{"formula": "Co2Pd2Ni3", "sg": "R3m", "xc": "MACE-MPA-0 (machine-learned potential)", "lowest q = 0 optical phonon frequency ν_opt (minus sign if imaginary) [cm-1]": 53.13}
{"formula": "Co2AgSn4", "sg": "R-3m", "xc": "PET-OMat-S (machine-learned potential)", "lowest q = 0 optical phonon frequency ν_opt (minus sign if imaginary) [cm-1]": 65.27}
{"formula": "TiRhCu2", "sg": "I4/mmm", "xc": "MACE-MPA-0 (machine-learned potential)", "lowest q = 0 optical phonon frequency ν_opt (minus sign if imaginary) [cm-1]": 152.4}
{"formula": "Zr5RuCo4", "sg": "P4/mmm", "xc": "MACE-MPA-0 (machine-learned potential)", "lowest q = 0 optical phonon frequency ν_opt (minus sign if imaginary) [cm-1]": 39.17}
{"formula": "Li2PbF6", "sg": "P-31m", "xc": "PET-MAD-S 1.6 (machine-learned potential)", "lowest q = 0 optical phonon frequency ν_opt (minus sign if imaginary) [cm-1]": 136.3}
{"formula": "Al5PAsSb3", "sg": "R3m", "xc": "MACE-MPA-0 (machine-learned potential)", "lowest q = 0 optical phonon frequency ν_opt (minus sign if imaginary) [cm-1]": 39.23}
{"formula": "Ca2AlBiO6", "sg": "P21/c", "xc": "MACE-MPA-0+D3(BJ) (machine-learned potential)", "lowest q = 0 optical phonon frequency ν_opt (minus sign if imaginary) [cm-1]": 88.67}
{"formula": "Cs2OsCl6", "sg": "Fm-3m", "xc": "MACE-MPA-0 (machine-learned potential)", "lowest q = 0 optical phonon frequency ν_opt (minus sign if imaginary) [cm-1]": 40.53}